Calculated properties

Ti<sub>2</sub>TaVO<sub>8</sub> in Imm2, no. 44 | LDA+U | DOS within ~0.4 eV of E<sub>F</sub>: 0.236 states/eV per atom | DOS spin polarization near E<sub>F</sub>: 86.14 % | maximum spin magnetic moment on a single atom: 1.711 Bohr magnetons